tetragonal CuAgRb2Br4Cl2 (I4/mmm), substitutional tellurium impurity at the chlorine site, 1 out of 8 by DFT-PBEsol => average bond length at the dopant site (2 nearest neighbors) 2.673 Å, relative change in volume per atom 8.854 %
SrNiGe2 (Cmcm), (001) surface, 6.3 Å film by DFT-r2SCAN => E_vac − EF 3.66 eV
tetragonal PtRh2Ru(110) surface (P4mm), 7.6 Å thick film by DFT-r2SCAN => γ_surf 2.65 J/m²
monoclinic LaNa2SbTe4 (P2/m), neutral lanthanum-on-sodium antisite defect (site 1 of 2), 32-atom host supercell by DFT-HSE06 => theoretical widest gap in the density of states around EF 1.486 eV, theoretical energy separation between the highest filled and lowest empty states 0.000 eV
monoclinic AgYS2(100) surface (P2/m), 19.4 Å thick film by SevenNet-0 (machine-learned potential) => γ_surf 0.28 J/m²
monoclinic ordered In0.5Ga0.5P(010) surface (Cm), 6.0 Å thick film by HISS => theoretical band gap Eg 1.39 eV [observed: bulk In0.5Ga0.5P (phase not stated): band gap 1.8 eV]
monoclinic CoHf3Si3 (C2/m) by DFT-r2SCAN (remark: doubtful: the average over energy may be far from the value at the Fermi level itself, and can even change the other way) => near-Fermi-level density of states (DOS, window half-width ≈ 0.4 eV) 0.468 states/eV per atom
monoclinic Al4PtCa (P21/m), substitutional lead impurity at the aluminum site (4-fold site), 1 out of 16 by BLYP => near-Fermi-level density of states (DOS, window half-width ≈ 0.4 eV) 0.318 states/eV per atom
triclinic InMnAgTe3 (P1), neutral silver-on-manganese antisite defect, 36-atom host supercell by r²SCAN+rVV10 (remark: doubtful: the moment doesn't fit the electron count, so bands are partly filled on this k-mesh) => total spin moment per cell 4.333 Bohr magnetons, largest on-site spin moment 4.467 Bohr magnetons
orthorhombic Pd2PtLi (Cmmm) by DFT-PBEsol => near-Fermi-level density of states (DOS, window half-width ≈ 0.4 eV) 0.735 states/eV per atom, G_VRH 65.41 GPa, VRH-averaged elastic modulus E 173.5 GPa, isotropic Poisson ratio (VRH) 0.327, polycrystalline longitudinal sound velocity 4.528 km s⁻¹, polycrystalline shear wave velocity 2.298 km s⁻¹
B3 BeTe, substitutional cobalt impurity at the beryllium site, 1 out of 16 by DFT-HSE06 => theoretical widest gap in the density of states around EF 2.071 eV, theoretical energy separation between the highest filled and lowest empty states 2.071 eV, total spin moment per cell 3 Bohr magnetons, largest on-site spin moment 2.475 Bohr magnetons [observed: undoped BeTe (F-43m): band gap 2.8 eV]
orthorhombic Ga6As5Sb (Pmm2) by DFT-r2SCAN => lattice constant a 4.061 Å, unit-cell edge length b 12.21 Å, lattice constant c 5.733 Å
rhombohedral Ti2Zr2CN3 (R3m) by DFT-r2SCAN => near-Fermi-level density of states (DOS, window half-width ≈ 0.2 eV) 0.330 states/eV per atom
Cs2Rb2AgAu3S2Se2 (P1) by DFT-r2SCAN => heat of formation -0.86 eV/atom
Sr3Ga3Ge2TaO14 (P321), In substituting for Ge, 1 in 4 by DFT-r2SCAN => substitution energy E_sub 4.30 eV
tetragonal ordered MgSn0.5Si0.5P2(100) surface (I-4), 14.5 Å thick film by vdW-DF-cx => CBM depth below vacuum 3.87 eV
rhombohedral Co6Nb6Ta(10-11) surface (R-3m), 12.6 Å thick film by DFT-PBEsol => average nearest-neighbor distance 2.494 Å, film thickness measured between the outermost atomic centers 11.73 Å, minimum nearest-neighbour distance 2.350 Å
monoclinic Sn2Ag5Au5 (C2/m), substitutional indium impurity at the tin site, 1 out of 6 by SevenNet-l3i5 (machine-learned potential) => substitution energy E_sub -0.29 eV
Y4CN (Imma), (110) surface, 5.0 Å film by r²SCAN+rVV10+SOC => near-Fermi-level density of states (DOS, window half-width ≈ 0.2 eV) 0.721 states/eV per atom
tetragonal CuRh5(110) surface (P4/mmm), 7.6 Å thick film by DFT-HSE06 => theoretical band gap Eg 0.00 eV
tetragonal Sn2InCu(110) surface (P4/mmm), 9.1 Å thick film by DFT-r2SCAN => γ_surf 0.33 J/m²
triclinic MnKCl3 (P-1), neutral manganese vacancy, 30-atom host supercell by r²SCAN+rVV10 => total spin moment per cell 3 Bohr magnetons, largest on-site spin moment 4.404 Bohr magnetons
cubic GaCoRhFe (F-43m) by DFT-r2SCAN => near-Fermi-level density of states (DOS, window half-width ≈ 0.2 eV) 0.203 states/eV per atom, Fermi-surface average of vF 7.754 10⁵ m/s, spin polarisation near the Fermi level 83.39 %, largest on-site spin moment 3.219 Bohr magnetons
monoclinic CsAsH(010) surface (C2/m), 11.3 Å thick film by DFT-HSE06 => film thickness measured between the outermost atomic centers 8.701 Å, minimum nearest-neighbour distance 1.540 Å